First-principles data

Within r2SCAN+rVV10, the Ba₂ScSbO₃(2 0 1) surface [P4/nmm] is found to have an electron work function of 2.2 eV.
the C14 W₂Co₃Si(11-20) surface was studied in r²SCAN, where its electron work function equals 4.5 eV.
Within GGA-PBEsol, the (100) surface of TiNbAl2 [I4/mmm] is found to have an electron work function of 4.1 eV.
Within r²SCAN, the (051) surface of OsIr2 [Immm] is found to have an electron work function of 5.2 eV.
the ScPt₂In₂(1 1 3) surface [Pmmn] was studied in r²SCAN, where its electron work function equals 4.1 eV.
the IrS₂(0001) surface [P-3m1] was studied in r²SCAN, where its electron work function equals 5.8 eV.
the Ni₃CoTe₈(10-11) surface [R-3] was studied in r²SCAN, where its electron work function equals 4.8 eV.
Within r²SCAN, the (101) surface of FeCo4Al [C2/m] is found to have an electron work function of 4.8 eV.
the Zr₅In₇Al₅Sn₃(1 0 1) surface [F222] was studied in LDA, where its electron work function equals 4.3 eV.
Within r2SCAN+rVV10, the (100) surface of Sr8ON4 [F-43m] is found to have an electron work function of 2.7 eV.
Within LDA, the TlScHf₂N₂(10-12) surface [P6₃/mmc] is found to have an electron work function of 3.8 eV.
Within r²SCAN, the (021) surface of SrPt3O6 [Cmmm] is found to have an electron work function of 4.8 eV.
Within r2SCAN+rVV10, the TiVGa₆(1 1 3) surface [P4/mmm] is found to have an electron work function of 4.3 eV.
Within r²SCAN, the (001) surface of Mg2Ir [I4/mmm] is found to have an electron work function of 3.1 eV.
the Fe₃AlSi₂(1 1 1) surface [P4/mmm] (without spin polarization) was studied in r²SCAN, where its electron work function equals 4.7 eV.
the BaAuAs(10-12) surface [P6₃/mmc] was studied in r²SCAN, where its electron work function equals 3.1 eV.
Within r²SCAN, the Nb₆O(2 0 -1) surface [C2/m] is found to have an electron work function of 3.8 eV.
Within r²SCAN, the (110) surface of LiScRuTe [F-43m] is found to have an electron work function of 2.6 eV.
the FeHfTe(1 1 0) surface [F-43m] (without spin polarization) was studied in r²SCAN, where its electron work function equals 3.6 eV.
the BaAuSi(10-13) surface [P6₃/mmc] was studied in r²SCAN, where its electron work function equals 2.8 eV.
the PdPtCdSn(1 0 1) surface [Cmcm] was studied in GGA-PBEsol, where its electron work function equals 4.5 eV.
Within r²SCAN, the CaAl₃(1 0 0) surface [Cmcm] is found to have an electron work function of 3.8 eV.
Within r²SCAN, the (311) surface of Y2OsRh [Fm-3m] is found to have an electron work function of 3.2 eV.
Within r²SCAN, the NbPd₃(30-31) surface [P6₃/mmc] is found to have an electron work function of 4.8 eV.
Within r²SCAN, the (001) surface of W2MoGa [P4/nmm] is found to have an electron work function of 3.8 eV.
Within GGA-PBEsol, the (112) surface of ZrTaIr2SnSb [P-4m2] is found to have an electron work function of 4.3 eV.
Within r²SCAN, the Pd₆PtAu₂Hg₉(3 1 3) surface [Cmmm] is found to have an electron work function of 4.7 eV.
the NbNi₄As₂(1 0 1) surface [P4₂/mnm] (without spin polarization) was studied in r²SCAN, where its electron work function equals 4.4 eV.
Within r2SCAN+rVV10, the Ra₆AgS₅(1 1 4) surface [P2₁/m] is found to have an electron work function of 1.9 eV.
Within r²SCAN, the Ba₃CaCu₅Ag(0 0 1) surface [P2₁/m] is found to have an electron work function of 2.5 eV.
the Zr₅Al₃C(21-30) surface [P6₃/mcm] was studied in r²SCAN, where its electron work function equals 4.4 eV.
Within r²SCAN, the HfZrAgH₃(1 0 2) surface [P4/nmm] is found to have an electron work function of 4.0 eV.